First-principles data

orthorhombic W2Ti [Cmmm] was studied in DFT (PBEsol), where its electron-phonon resistivity at 300 K equals 14.2 uOhm cm.

tetragonal ordered Mg0.2Zn0.8Se [I-4] was studied in mTASK, where its hole effective mass (harmonic mean over directions) equals 0.405 m_e.

tetragonal Y3Co2Ga [P4/mmm] (in the Sc3Co2Ga lattice) was studied in HSE06 hybrid DFT, where its computed energy gap equals 0.00 eV.

Within TASK, hexagonal YTeH [P6_3/mmc] is found to have a hole effective mass (harmonic mean over directions) of 0.280 m_e.

tetragonal LaRh2SiAs [I4mm] was studied in PET-OMAD-S (machine-learned potential), where its elastic tensor component C44 equals 79.42 GPa, its ν_VRH equals 0.277, its longitudinal sound velocity vl (polycrystalline) equals 5.175 km/s, its isotropic aggregate VS equals 2.875 km/s and its elastic-constant Debye temperature TD equals 367.1 K.

monoclinic Ba2TcH7 [Cm] (sheared by +6.75% between the [001] and [010] axes) was studied in DFT (PBEsol) (remark: doubtful: the cell may not be fully relaxed; without LO-TO splitting), where its top zone-centre optical mode equals 1942 cm^-1.

rhombohedral YAlO3 [R-3c] (ε_biax = +2.4% in the (0001) plane, all other strains zero) was studied in WC, where its computed lowest direct band-gap energy E_dir equals 4.784 eV.

tetragonal ordered NiIn0.25Al0.75 [P4/mmm] was studied in DFT-LDA, where its average volume per atom equals 12.2 Å^3/atom.